{"formula": "Bi on GaAs(110)", "xc": "r2SCAN", "interfacial energy [J m-2]": 0.63}
{"formula": "Sc₃Si₅ deposited on 4H-SiC(0001)", "xc": "r2SCAN", "interfacial energy [J m-2]": 1.32}
{"formula": "SrVO₃ deposited on diamond(001)", "xc": "r2SCAN", "interfacial energy [J m-2]": 2.20}
{"formula": "ErSi on Si(110), with segregated B", "xc": "r2SCAN", "interfacial energy [J m-2]": 1.02}
{"formula": "VSi₂ deposited on Si(001), with Se segregation", "xc": "r2SCAN", "interfacial energy [J m-2]": 1.57}
{"formula": "Nb deposited on InP(110)", "xc": "r2SCAN", "interfacial energy [J m-2]": -0.69}
{"formula": "YCu₂ deposited on AlN(000-1)", "xc": "r2SCAN", "interfacial energy [J m-2]": 1.33}
{"formula": "WIr₃ deposited on ZnSe(110)", "xc": "r2SCAN", "interfacial energy [J m-2]": 2.03}
{"formula": "ZrSi₂ deposited on Si(110), with Mg segregation", "xc": "r2SCAN", "interfacial energy [J m-2]": 1.15}
{"formula": "ScRh₃ deposited on Ga₂AsP(001)", "xc": "r2SCAN", "interfacial energy [J m-2]": -0.26}
{"formula": "PtTe₂ deposited on AlN(0001)", "xc": "r2SCAN", "interfacial energy [J m-2]": 1.96}
{"formula": "Zr₂Cu deposited on H-terminated diamond(001)", "xc": "r2SCAN", "interfacial energy [J m-2]": 1.76}